Within r2SCAN, the neutral point defect V_Tl in TlZnCl3 (No. 12) (supercell of 30 atoms) is found to have a total spin moment ms of the cell of 1.001 μB and a largest local spin magnetic moment μ_spin of 0.291 μB. Within RS-DDH, the neutral point defect V_As in Fr2GeAs2 (No. 15) (supercell of 30 atoms) is found to have a total spin moment ms of the cell of 1 μB and a largest local spin magnetic moment μ_spin of 0.145 μB.